SrAg3Al2 [P6/mmm], In substituting for Ag, 1 out of 18 by GGA-PBEsol => density of states within about 0.4 eV of the Fermi level 0.433 states/eV per atom
Ti2Ir2Co2ZnIn [P-4m2], Sn substituting for In, 1 in 4 by r²SCAN => density of states within about 0.4 eV of the Fermi level 0.390 states/eV per atom, spin polarisation near the Fermi level 38.54 %, net spin moment of the cell 5.787 μB, largest spin moment on one atom 1.283 μB